r2SCAN+D3(BJ) run on hexagonal mercuric oxide, Al at the Hg position, 1 in 12 finished: lattice constant a = 3.487 Å, lattice constant c = 8.635 Å, mean distance from the doped site to its 2 nearest neighbours = 1.775 Å, change in volume per atom = -4.237 %
r2SCAN+D3(BJ) run on Ag2RhCl6 (R-3), sheet, 2 layers finished: cleavage energy = 0.27 J/m2
PET-OMAD-S (machine-learned potential) run on orthorhombic Al2 Ga3 P6 Sc1 (C222) finished: volume = 21.2 Å³/atom
HSE06@PBE run on monoclinic Mo1 S3 Te1 W1 (Cm), two-dimensional crystal, 1 layer finished: theoretical band gap = 1.88 eV